Formula, Space group, Case, Theory, Remark, Result
MgCoP4O12(100) surface, C2/c, "O (out of PO) termination above half a layer of Co, O, P (out of PO) and O", r2SCAN+U, -, energy of occupied surface states above the valence band maximum 0.29 eV; energy of the lowest unoccupied surface state below the CBM 0.29 eV; mean in-plane tensile surface stress 0.6 N/m
BaCa2(CO3)2F2(111) surface, Cmcm, O termination above O and CaC, r2SCAN, -, energy of occupied surface states above the valence band maximum 0.37 eV; mean in-plane tensile surface stress 0.3 N/m
Li3SrMnN3(10-14) surface, R-3, Li (out of LiN) termination above N (out of LiN) and Li, r2SCAN, -, energy of occupied surface states above the valence band maximum 0.30 eV; energy of the lowest unoccupied surface state below the CBM 0.28 eV; mean in-plane tensile surface stress 0.7 N/m
melilite-type Dy2Be2GeO7(101) surface, -, BeO (out of BeO2) termination above O (out of BeO2) and DyO, r2SCAN, 4f levels left out, energy of occupied surface states above the valence band maximum 1.08 eV; energy of the lowest unoccupied surface state below the CBM 0.26 eV; mean in-plane tensile surface stress -0.9 N/m
CaGeSiO5, C2/c, "(100) surface, ending in O over O and CaGeSiO", r2SCAN, -, energy of occupied surface states above the valence band maximum 0.37 eV; energy of the lowest unoccupied surface state below the CBM 0.67 eV; mean in-plane tensile surface stress 2.7 N/m
Ca2ZrSi4O12(100) surface, P21/m, "Ca termination above 4 O, 4 Si, 2 O, O, O, 4 O and Ca2Zr2", r2SCAN, -, energy of occupied surface states above the valence band maximum 2.16 eV; mean in-plane tensile surface stress -0.1 N/m
Ba2CoO4, Pnma, "(001) surface, ending in Ba over 2 O", r2SCAN+U, -, energy of occupied surface states above the valence band maximum 0.29 eV; mean in-plane tensile surface stress 0.4 N/m
Ba2CrNbO6(10-12) surface, P63/mmc, half a layer of O termination above Nb, r2SCAN+U, -, energy of occupied surface states above the valence band maximum 1.39 eV; energy of the lowest unoccupied surface state below the CBM 0.21 eV; mean in-plane tensile surface stress -0.2 N/m